Fm-3m Au(100) on Cmce Ba5Sb4(100)
functional: r2SCAN+rVV10
remark: this method failed a lab check: work of separation
work per unit area to separate the interface into two free surfaces: 1.83 J m⁻²

Pmc21 InGaN2(100) [wurtzite (11-20)] on F-43m ZnS(110)
functional: r2SCAN+rVV10
work per unit area to separate the interface into two free surfaces: 0.828 J m⁻²
minimum distance across the interface d_min: 1.93 angstrom
interface dipole (ID): -1.30 eV

P-3m1 PtSe2(0001)/P4/mmm TiAl(101) stack
functional: r2SCAN+rVV10
work per unit area to separate the interface into two free surfaces: 1.46 J m⁻²
minimum distance across the interface d_min: 2.47 angstrom
work function of PtSe2 minus that of TiAl: 0.544 eV

P63/mmc Ta3AlC2(0001)/Fm-3m YP(100) stack
functional: r2SCAN+rVV10
work per unit area to separate the interface into two free surfaces: 2.82 J m⁻²
minimum distance across the interface d_min: 2.57 angstrom
work function of Ta3AlC2 minus that of YP: 1.06 eV